{"compound": "PrSn₂ intermetallic", "space_group": "Cmmm", "method": "HSE03", "DOS near E_F (about ±0.2 eV) [states/eV per atom]": 0.395, "spin polarization P close to the Fermi level [%]": -0.79, "largest local spin magnetic moment μ_spin [μB]": 2.036}
{"compound": "Co4PdAl5", "space_group": "P4/mmm", "system": "(101) surface, 8.3 Å film", "method": "DFT-PBEsol", "DOS near E_F (about ±0.2 eV) [states/eV per atom]": 0.656, "spin polarization P close to the Fermi level [%]": -24.72, "largest local spin magnetic moment μ_spin [μB]": 1.316}
{"compound": "V₅Al₂ intermetallic", "space_group": "C2/m", "system": "(100) slab, film thickness 13.7 Å", "method": "DFT (LDA)", "DOS near E_F (about ±0.2 eV) [states/eV per atom]": 1.084}
{"compound": "TaAu₅ intermetallic", "space_group": "C2/m", "system": "(110) slab, film thickness 8.3 Å", "method": "DFT-PBEsol", "DOS near E_F (about ±0.2 eV) [states/eV per atom]": 0.539}
{"compound": "Ba2Pt6SiAs", "space_group": "R-3m", "system": "(11-20) surface, 6.7 Å film", "method": "DFT-r2SCAN", "DOS near E_F (about ±0.2 eV) [states/eV per atom]": 0.519}
{"compound": "MnFe₄PtNi₄ intermetallic", "space_group": "P4mm", "system": "(110) slab, film thickness 5.4 Å", "method": "DFT-HSE06", "DOS near E_F (about ±0.2 eV) [states/eV per atom]": 0.257, "spin polarization P close to the Fermi level [%]": -5.96, "largest local spin magnetic moment μ_spin [μB]": 4.376}
{"compound": "Ta₅W₄Pt intermetallic", "space_group": "P4/mmm", "system": "(110) slab, film thickness 6.9 Å", "method": "SG4", "DOS near E_F (about ±0.2 eV) [states/eV per atom]": 0.954}
{"compound": "HfTiTaPd intermetallic", "space_group": "P4mm", "system": "(110) slab, film thickness 9.1 Å", "method": "HISS", "DOS near E_F (about ±0.2 eV) [states/eV per atom]": 0.717}
{"compound": "(001) B1 InAs surface", "system": "film thickness 11.3 Å", "method": "vdW-DF-cx", "remark": "doubtful", "DOS near E_F (about ±0.2 eV) [states/eV per atom]": 0.549}
{"compound": "magnesium scandium iridium boride Mg₂Sc₂Ir₄B", "space_group": "I4/mmm", "system": "(101) slab, film thickness 18.7 Å", "method": "r2SCAN+SOC", "DOS near E_F (about ±0.2 eV) [states/eV per atom]": 0.240}
{"compound": "Ga2Sn2Bi", "space_group": "I4/mmm", "system": "(101) surface, 11.2 Å film", "method": "TM", "DOS near E_F (about ±0.2 eV) [states/eV per atom]": 0.452}
{"compound": "La3IrNi2Sn3", "space_group": "P-62m", "system": "(10-10) surface, 19.2 Å film", "method": "r2SCAN+rVV10", "DOS near E_F (about ±0.2 eV) [states/eV per atom]": 0.438}
{"compound": "NpS2", "space_group": "P4/nmm", "method": "DFT (LDA)", "DOS near E_F (about ±0.2 eV) [states/eV per atom]": 1.964, "spin polarization P close to the Fermi level [%]": 83.77, "largest local spin magnetic moment μ_spin [μB]": 3.186}
{"compound": "TiTaW", "space_group": "P3m1", "system": "(11-20) surface, 11.3 Å film", "method": "HSE12s", "DOS near E_F (about ±0.2 eV) [states/eV per atom]": 0.834}
{"compound": "(112̄0) Y₂Cu₂GeSn surface", "space_group": "P3m1", "system": "film thickness 6.5 Å", "method": "BEEF-vdW", "DOS near E_F (about ±0.2 eV) [states/eV per atom]": 0.652}
{"compound": "lanthanum aluminum germanide LaAlGe₂", "space_group": "Cmcm", "system": "(001) slab, film thickness 4.7 Å", "method": "DFT (LDA)", "remark": "doubtful", "DOS near E_F (about ±0.2 eV) [states/eV per atom]": 0.382}
{"compound": "YCuIn intermetallic", "space_group": "P6̄2m", "system": "(101̄0) slab, film thickness 6.4 Å", "method": "DFT-HSE06", "DOS near E_F (about ±0.2 eV) [states/eV per atom]": 0.868}
{"compound": "TaIrRh", "space_group": "P63/mmc", "system": "(10-10) surface, 11.4 Å film", "method": "DFT-PBEsol", "DOS near E_F (about ±0.2 eV) [states/eV per atom]": 0.682}
{"compound": "TaWAu intermetallic", "space_group": "P4/nmm", "method": "DFT-r2SCAN", "DOS near E_F (about ±0.2 eV) [states/eV per atom]": 0.680}
{"compound": "Ba5CaMg4", "space_group": "P4/mmm", "method": "DFT-PBEsol", "DOS near E_F (about ±0.2 eV) [states/eV per atom]": 1.060}
{"compound": "Ti₃MoAl₂ intermetallic", "space_group": "P3̄m1", "system": "(101̄0) slab, film thickness 7.7 Å", "method": "DFT (LDA)", "DOS near E_F (about ±0.2 eV) [states/eV per atom]": 0.973}
{"compound": "Cu3Si", "space_group": "P63/mmc", "method": "HSEsol", "DOS near E_F (about ±0.2 eV) [states/eV per atom]": 0.207}
{"compound": "CaMg₅Sn₆ intermetallic", "system": "(010)-oriented film, thickness ≈ 14 Å, indexed as {110} in the underlying tetragonal cell", "method": "WC", "remark": "doubtful", "DOS near E_F (about ±0.2 eV) [states/eV per atom]": 0.442}
{"compound": "platinum silicide PtSi", "space_group": "I4/mcm", "system": "(101) slab, film thickness 8.0 Å", "method": "AM05", "DOS near E_F (about ±0.2 eV) [states/eV per atom]": 0.472}